Simulation summary

Within optB88-vdW//rev-vdW-DF2, the reaction Al(CH3CH(CH2)CH3)3Cl* + TiCl3* → Al(CH3CH(CH2)CH3)2Cl* + Ti(CH3CH(CH2)CH3)Cl3* on Al-terminated γ-TiAl(110) (remark: the same calculation in rev-vdW-DF2 missed its lab check) is found to have an activation energy relative to the separately adsorbed reactants of 0.60 eV.
OH⁻-induced rupture of the Si–Si bond in the model SiGe cluster SiH2(OH)-Si(SiH3)2GeH3 in water (3 extra explicit H2O, [etchant] = 1 M, associative pathway) was studied in r²SCAN-D4/SMD//B3LYP-D4 (remark: this method missed its lab check), where its Δ‡G at 25 °C (greatest increase from the reactants or any preceding local minimum) equals 56.7 kJ mol⁻¹ and its base-10 logarithm of the per-bond Eyring rate in s⁻¹ at 25 °C and an etchant concentration of 1 mol L⁻¹ equals 2.9.
Within RPBE//r²SCAN+rVV10, the reaction H* + H* → H2(g) (recombinative desorption) at two neighbouring atoms of a step's edge (Si-H and Si-H) on hydrogen-covered silicon (001)-2×1 surface containing nonrebonded SB steps (surface cell area 4.73 nm²) (remark: r2SCAN+rVV10 missed its lab check on barriers; a spin crossing wasn't calculated) is found to have an activation energy of 2.28 eV and an overall reaction barrier, maximum energy rise from any state to a subsequent state, including product desorption of 2.28 eV.
wurtzite GaN co-doped with Be (4.17% of cation sites) and Ti (4.17% of cation sites) (zero stress, one Ga44Be2Ti2N48 special quasirandom structure (SQS)) was studied in LDA (remark: not checked against measurements), where its basal-plane static dielectric constant at fixed strain equals 10.14 and its static dielectric constant parallel to c at constant strain, ε∥^S equals 11.36.
Within PBEsol, random substitution of silicon by phosphorus in CoSi in P2_13 (concentration 12% on the silicon sublattice, 6.2 per 100 sites overall) is found to have a typical P–P NN distance of 3.29 Å, a typical interatomic distance from phosphorus to the closest silicon atom of 2.72 Å, a typical interatomic distance from phosphorus to the closest cobalt atom of 2.25 Å, a typical Si–Si NN distance of 2.68 Å, a typical interatomic distance from silicon to the closest cobalt atom of 2.30 Å and a typical Co–Co NN distance of 2.65 Å.
The reaction Ta(NtBu)(NMe2)3 → Ta(NtBu)(NMe2)2* + NMe2* (Ta(NtBu)(NMe2)3 = (tert-butylimido)tris(dimethylamido)tantalum) at a full inhibitor layer of aniline (bound by aniline → C6H6N* + ½ H2; 1.9 per nm²), less one molecule per cell, on bare Ru(0001) (1.57 nm² cell, gas at 10 Pa) was studied in transition-state theory on r²SCAN+rVV10 (remark: not checked against measurements; the product can fall back, so it assumes a further step that takes 1 s; with estimated vibrations), where its log₁₀ of the net reaction rate per surface site (s⁻¹) at 150 °C, side reactions ignored equals -9.6, its log₁₀ of the net reaction rate per surface site (s⁻¹) at 250 °C, side reactions ignored equals -7.6 and its log₁₀ of the net reaction rate per surface site (s⁻¹) at 350 °C, side reactions ignored equals -6.2.
Within r²SCAN, one added water molecule (whole or as two hydroxyls) in amorphous Ga-Zn oxide (Ga:Zn = 1:5) (at a site beside a void where it rests at charge 0 as two hydroxyls, with O bonded to Ga at 1.89 Å, Zn at 1.98 Å, and O bonded to Zn at 1.95 Å, Zn at 2.02 Å, Zn at 2.11 Å, Fermi level at the conduction band minimum, against water vapour) (remark: a learned potential made the glass; not checked against measurements, and a related check on crystals missed; without dispersion; one site in one model) is found to have an energy of formation for charge state 0 of -1.97 eV.
the surface reaction CH3CHC(O)CHCHCHCH_ads → CH2CHC(O)CHCHCHCH_ads + H_ads on single-crystal Ni(111) was studied in optB88-vdW//rev-vdW-DF2 (remark: not checked against measurements; close to its periodic image, so may depend on the cell's size), where its ΔE_rxn (species adsorbed separately) equals -0.17 eV.
Within LAK on r²SCAN geometries, an O atom (bonded to 1 In and 2 Ga; 3.07 Å from the defect) at interstitial H (charge -1; as a hydroxyl; nearest metals In at 2.6 Å, Ga at 2.6 Å, In at 2.8 Å, In at 2.8 Å and In at 3.1 Å) in amorphous ternary oxide containing indium and gallium in a mole ratio of 3 to 1 (remark: such values missed their lab check; a learned potential made the glass; it may ionize in a larger cell; metals trap two of the electrons, and in HSE06 such forms are almost never as stable as charge +1; includes a lasting rearrangement of the glass) is found to have a ¹⁷O QCC (C_Q) of 4.70 MHz.
A Mo atom (in F4HMoO; bonded to 4 F and O, and to 2 O of the surface) of the adsorbed product of the step O-MoF5* + H2O → O-MoF4(OH)* + HF (earlier: MoF6 binds at O-H and loses F as HF) on hydroxylated monoclinic HfO2(-111), with 2.3 terminal OH and 2.3 bridging OH per nm² (coverage 0.76 per nm²) was studied in HSE06 ΔSCF on r²SCAN+rVV10 geometries (remark: its lab check passed, but had no case like this; its calibration, in a metal, may not carry over; the product may have lower forms; less sure, as electrons probably drifted into a level that the hole pulls down; functionals disagree widely; less sure for a transition metal in a compound), where its Mo 3d5/2 BE (vs. E_vac of the adsorbate-free surface, one-point calibration to experiment) equals 240.32 eV.
gaseous ZnMe (name: methylzinc) was studied in ωB97M-V//ωB97X-D3(BJ), where its Zn 4s component of the MO hosting the attached electron after geometry relaxation of the anion equals 50 %, its C 2p component of the MO hosting the attached electron after geometry relaxation of the anion equals 24 %, its C 2s component of the MO hosting the attached electron after geometry relaxation of the anion equals 7 %, its residual weight of the relaxed anion's extra-electron orbital after projecting out the occupied free-atom shells equals 18 % and its RMS orbital radius of the additional electron in the relaxed negative ion equals 2.4 Å.
Within r²SCAN, an O atom (bonded to 1 In and 1 Ga at 1.80 to 2.00 Å) in low-density amorphous structure of InGaZnO4 at 5.53 grams per cubic centimetre (pristine, quenched model 6) (remark: such values missed their lab check; a learned potential made the glass) is found to have a ¹⁷O QCC (C_Q) of 4.85 MHz and an EFG asymmetry parameter η of 0.25.
An O atom (bonded to 1 In, 1 Ga and 1 Zn; 2.82 Å from the defect) at an O vacancy holding two H (charge 0; as two H on metals; the missing O was bonded to 2 Ga and 1 Zn; nearest metals Zn at 1.9 Å, Ga at 1.9 Å, Ga at 2.1 Å, Ga at 3.0 Å and Ga at 3.1 Å) in a-In–Ga–Zn–O with cation ratio In:Ga:Zn = 1:1:4 was studied in r²SCAN (remark: not checked against measurements; a learned potential made the glass; includes a lasting rearrangement of the glass; with the core hole its sign may differ), where its O 1s XPS binding energy shift (initial-state approximation) referenced to the mean of all O sites in the defect-free film equals -0.16 eV and its O 1s BE shift (initial state only, same atom, defective minus pristine) equals -0.13 eV.
the gas-phase dissociative electron attachment e⁻ + PhSH → C6H5S (SMILES [S]c1ccccc1) + H⁻ (parent molecule: benzenethiol) was studied in B2GP-PLYP-D3(BJ)//ωB97X-D3(BJ) (remark: not checked against measurements), where its thermochemical threshold at 0 K equals 2.86 eV.
A chromium substitutional on gallium (Cr_{Ga}) in monoclinic Ga2O3 (on Ga bonded to 6 O at 2.00 Å on average, magnetization 1 μB per cell at charge +2 and 2 μB per cell at charge +1, not the lowest-energy form at charge +2) was studied in HISS (remark: may be a broken-symmetry spin state; the host also self-traps holes; such values missed their lab check), where its vertical hole photoionization energy of the defect in charge state +2 equals 2.09 eV.
Within ωB97M-V//ωB97X-D3(BJ), the gas-phase dissociative ionization e⁻ + TiF4(NHMe2) → TiF3(NHMe2)⁺ + F + 2 e⁻ (remark: not checked against measurements) is found to have a thermochemical threshold at 0 K of 12.23 eV.
Gd,F-codoped polar orthorhombic HfO2 (Pca2₁) with Gd on 3.12% of cation sites and F on 1.56% of anion sites (zero stress, one Hf31GdO63F special quasirandom structure (SQS)) was studied in r²SCAN+rVV10, where its mean Bader net atomic charge on gadolinium equals 2.22 e, its mean Bader net atomic charge on hafnium equals 2.73 e, its mean Bader net atomic charge on oxygen equals -1.37 e and its mean Bader net atomic charge on fluorine equals -0.82 e.
One impact of a neutral 25 eV F atom on clean W(110) (perpendicular incidence, nominal impact point 0.1 Å from the topmost W, incidence axis 0.10 Å from W in the top layer and 1.48 Å from W 2.1 Å below that layer, Ts = 0 K) was studied in r²SCAN molecular dynamics (remark: not checked against measurements; the pseudopotentials make the closest collision's repulsion too high; one trajectory, not a mean), where its exit energy of the reflected F equals 17.47 eV, its final-to-initial energy ratio of scattered F equals 69.9 %, its polar emission angle of reflected fluorine, measured from the target normal equals 12 ° and its angle through which the reflected F projectile is deflected from its original direction equals 168 °.
Within r²SCAN+rVV10, a surface Al atom (bonded to 8 Al, and to Si of the adsorbate; level with the adsorbate-free surface's top heavy atom) beside the adsorbed product of the step SiMe3* → SiMe2* + Me* (earlier: SiMe3(NMe2) dissociates at its bond to NMe2) on clean Al(111) (coverage 0.91 × 10¹⁴ cm⁻²) (remark: the product may have lower forms) is found to have a min. Al-Al bond distance of 2.79 Å, a length of the longest aluminum–aluminum bond of 2.89 Å and an Al–Si(ads) bond length of 2.63 Å.
Within RPBE//rev-vdW-DF2, the reaction CHCHCHCHCC* + O* → CCHCHCHCC* + OH* on Cu(111) is found to have an activation energy relative to the separately adsorbed reactants of 0.84 eV.
The reaction O-H* + Ru(chd)(CO)3 → O-Ru(CO)3(chd·H)* (Ru(chd)(CO)3 = tricarbonyl(1,3-cyclohexadiene)ruthenium) at a full inhibitor layer of butylphosphonic acid (bound by BuPO3H2 + OH* → PC4H10O3* + H2O; 3.4 per nm²) on amorphous SiO2 surface with an OH density of 4.1 nm⁻² (1.45 nm² supercell, gas pressure 10 Pa) was studied in transition-state theory on HSE06-D3(BJ)//r²SCAN+rVV10 (remark: not checked against measurements; from a constrained structure, not a true saddle; one patch of a glass that a learned potential made; the slab has a lower form; with estimated vibrations), where its log10 k_fwd (k_fwd in s⁻¹, adsorbed reactant) at 250 °C equals -39.6.
Within r²SCAN-D4//PBE0-D3(BJ), the gas-phase reaction V(iBu)4 → VH(iBu)3 + Me2C=CH2 (remark: not checked against measurements) is found to have a molar enthalpy of reaction, Δ_rH_m, at 298 K of 106.7 kJ mol⁻¹.
amorphous W36Si24N40 (melt-quenched) was studied in r²SCAN on PBEsol geometries (remark: a learned potential made the glass), where its DOS(EF) equals 0.28 states/(eV atom).
Si2H6* → 2 SiH3* on O-precovered Mo(110) (8.0 O/nm²) (1.12 nm² surface supercell) was studied in r²SCAN+rVV10//rev-vdW-DF2 (remark: the same calculation in rev-vdW-DF2 missed its lab check on clean surfaces' barriers; the layer rearranges into a higher form than its reference, and a lower one may exist; an adsorbed state may be short-lived), where its reverse activation barrier from the separately adsorbed products equals 1.02 eV.
Within RPBE//r²SCAN+rVV10, the reaction Si2H6(g) → SiH3* + SiH3* (dissociative adsorption) at the two atoms of one dimer (bare Si and bare Si) on H-covered silicon (001) surface with 2×1 periodicity, apart from the reaction site, containing one C atom in the nearest like top-layer site not bonded to the reaction site (surface cell area 2.36 nm²) (remark: r2SCAN+rVV10 missed its lab check on barriers) is found to have an activation barrier relative to the adsorbed state of 0.67 eV, a relative energy of the transition state (zero = separated reactants) of 0.81 eV, a ΔE‡_rev of 2.70 eV and an overall energy barrier (largest rise from any state to a later one) of 0.81 eV.
A Ga atom (with a share of the trapped electrons; neighbours O at 1.81, 1.93 and 1.93 Å; nearest metal Ga at 2.52 Å; 1.5 Å from the defect) at an O vacancy (charge 0; the missing O was bonded to 2 Ga and 1 Zn; nearest metals Ga at 1.5 Å, Ga at 1.6 Å, Zn at 2.0 Å, Zn at 2.7 Å and Zn at 3.6 Å) in amorphous Ga-Zn oxide (Ga:Zn = 1:2) was studied in HSE06 on r²SCAN geometries (remark: such values missed their lab check; a learned potential made the glass), where its ⁷¹Ga QCC (C_Q) equals 25.0 MHz and its EFG asymmetry parameter η equals 0.82.
Within r²SCAN with spin–orbit coupling + Boltzmann transport with a constant mean free path, CaPd2Al3 in P6/mmm (relaxed using the r2SCAN functional) (remark: not checked against measurements) is found to have a transverse ordinary magnetoresistance Δρ/ρ0 (three-axis mean, B × mean free path = 100 T·nm) of 7.3 %, a transverse ordinary magnetoresistance Δρ/ρ0 (three-axis mean, B × mean free path = 1000 T·nm) of 130 %, a relative resistivity change from orbital motion in a longitudinal magnetic field, averaged over three axes at Bℓ = 100 T nm of 3.0 % and a relative resistivity change from orbital motion in a longitudinal magnetic field, averaged over three axes at Bℓ = 1000 T nm of 36 %.
A zinc substitutional on titanium (Zn_{Ti}) in rutile TiO2 in P4_2/mnm was studied in DD-RSH-CAM (remark: this charge state isn't settled), where its d_min(Zn–O), q = +2 equals 1.90 Å, its off-center distance of the Zn dopant, charge state +2 equals 0.33 Å, its d_min(Zn–O), q = -2 equals 2.08 Å and its off-center distance of the Zn dopant, charge state -2 equals 0.01 Å.
the gas-phase dissociative ionization e⁻ + GaMe2(NiPr2) → GaMe2⁺ + NiPr2 + 2 e⁻ was studied in ωB97M-V//ωB97X-D3(BJ) (remark: not checked against measurements), where its thermochemical threshold at 0 K equals 9.23 eV.
CHF3 adsorbed on H-terminated Ge(100)-(2×1) with one H per dimer atom (adsorbed as the whole molecule, 0.78 per square nanometre) was studied in rev-vdW-DF2//r²SCAN+rVV10 (remark: not checked against measurements), where its adsorption energy (negative if bound) equals -0.16 eV.
the gas-phase reaction As(NMe2)2 → As(NMe2) + NMe2 was studied in a collision-limit estimate on r²SCAN-D4//PBE0-D3(BJ) (remark: not checked against measurements; a ground state's spin is unsure), where its log₁₀ of the upper-bound high-pressure-limit rate coefficient in s⁻¹ at 200 °C equals -5.4, its log₁₀ of the upper-bound high-pressure-limit rate coefficient in s⁻¹ at 300 °C equals -1.2 and its log₁₀ of the upper-bound high-pressure-limit rate coefficient in s⁻¹ at 400 °C equals 1.7.
Within harmonic transition-state theory on rev-vdW-DF2, SiI3CH3* decomposition to CH3* and SiI3* over the Si-terminated (210) facet of TiSi (lattice parameters ordered b < c < a) (remark: this method missed its lab check on barriers; an adsorbate has partly split; only an estimate, as no saddle converged; further bonds break past the saddle) is found to have a lg(k_fwd/s⁻¹) at 200 °C of 0.3, a lg(k_fwd/s⁻¹) at 300 °C of 2.6, a lg(k_fwd/s⁻¹) at 400 °C of 4.2 and a log10(k_rev/s⁻¹) at 300 °C, per site at unit coverages of 3.1.